Computed values

otherwise H-terminated Si(001)-(2×1) with a top layer of Ge, reaction AsHC(CH3)3* → AsH2* + CH2C(CH3)2(g) (β-hydride elimination; the group's β H atom goes to the As atom that bore the alkyl) at the two atoms of one dimer (Ge-AsHC(CH3)3 and Ge-H), periodic surface cell, 2.36 nm² by r2SCAN+rVV10 (remark: not checked against measurements; a lower path may exist; a structure isn't fully relaxed) → activation barrier 2.21 eV, E_a,rev (from adsorbed products) 1.23 eV
OH-covered amorphous SiO2 (4.1 nm⁻²), etch step (*O)2SiF2 + HF(g) → (*O)SiF3 + *OH (HF breaking the Si-O back bond, with a neighbouring group of the surface as the proton's relay), starting geometry around one Si atom: Si-F bonds of 1.58 and 1.58 Å, Si-O bonds of 1.59 and 1.61 Å, in a cell of 1.45 nm² by HSE06-D3(BJ)//r2SCAN+rVV10 (remark: r2SCAN+rVV10 missed its lab check on barriers; one patch of a glass that a learned potential made; one site of one small amorphous model; the surface is metastable, as it has a lower form) → E_a from the adsorbed state 2.52 eV, energy of the TS referenced to the separated reactants 1.94 eV
H-Si(100) surface (2×1, 1 H on each dimer atom), etch step (*O)2(*SiH)SiF + HF(g) + H2O(g) → (*O)(*SiH)SiF2 + *OH + H2O(g) (HF breaking the Si-O back bond, with H2O as the proton's relay; O inserted in two of its back bonds), supercell cross-section 1.18 nm² by r2SCAN+rVV10 (remark: this method missed its lab check on barriers) → E_a (from the adsorbed state) 0.70 eV, ΔE‡ measured from the separated reactants -0.21 eV, E_a,rev (from adsorbed products) 0.74 eV
β-Si3N4(0001) with 6.0 NH2 and 6.0 NH per nm², reaction N-H* + N-SiH2(NEt2)* → (N)2SiH2* + HNEt2 (later ligand exchange; following N-H* + SiH2(NEt2)2 → N-SiH2(NEt2)* + HNEt2; the grafted Si is bonded to one NH of the surface), 1.50 nm² cell by HSE06-D3(BJ)//r2SCAN+rVV10 (remark: r2SCAN+rVV10 missed its lab check on barriers) → activation barrier 1.83 eV, E_a,rev (from adsorbed products) 1.61 eV